Calculated properties

DFT-r2SCAN gives Pd2AgAuZn (Cmcm) a V/N of 15.5 Å³ per atom. rVV10 predicts that a two-dimensional structure of Ge3S2I2 (C2/m) (1 layer) (remark: doubtful) has a hole effective mass (harmonic mean over directions) of 0.173 mₑ. N12 gives Pb_{Ga} (site 2 of 2) in Sc9Ga3O2 (scandium gallium oxide) (P-3m1) (1 in 6) a mean density of states in a window of roughly ±0.4 eV centred on EF of 0.913 states/eV per atom. DFT-r2SCAN gives Li_{Al} in CsCl-type IrAl (1 in 16) a substitutional energy of 0.00 eV. HLE17 predicts that RhPCl2 (P3m1) (remark: doubtful) has a hole effective mass (harmonic mean over directions) of 1.679 mₑ. DFT-HSE06 predicts that the (010) face of Ca3FeN3 (calcium iron nitride) (Cmcm) (9.9 Å film) has a net magnetic moment μ of 0.43 Bohr magnetons per atom. r2SCAN+rVV10 gives K2NaCrF6 (Fm-3m) (remark: doubtful: it includes the strain energy of another functional's geometry) a formation energy from the elements of -3.20 eV per atom. GFN1-xTB (tight binding) predicts that As substituting for Si (next to 4 C) in Si2C (I-4m2) (1 in 20) has a mean density of states in a window of roughly ±0.4 eV centred on EF of 0.143 states/eV per atom. DD-RSH-CAM predicts that Y6ScGaN8 (yttrium scandium gallium nitride) (P2/m) has a calculated largest energy gap near the Fermi level of 1.387 eV and a calculated energy of the lowest unoccupied state relative to the highest occupied state of 1.387 eV. PET-OMAD-S (machine-learned potential) gives the Mg-Rh-Pd compound Mg5Rh4Pd (P4/mmm) a C44 of 75.44 GPa, a Hill-averaged Poisson ratio of 0.284, a vL (polycrystal) of 5.204 km/s, a transverse sound velocity vt of the polycrystalline aggregate of 2.860 km/s and an elastic-constant Debye temperature TD of 386.7 K. HSE12s predicts that the (11-20) face of Pd-Ni-In compound PdNiIn3 (P-3m1) (4.4 Å film) has a calculated band-gap energy of 0.00 eV. WC gives the (11-20) face of Ru-Rh-Co-Al compound Ru2RhCoAl4 (R3m) (4.2 Å film) a net magnetic moment μ of 0.27 Bohr magnetons per atom.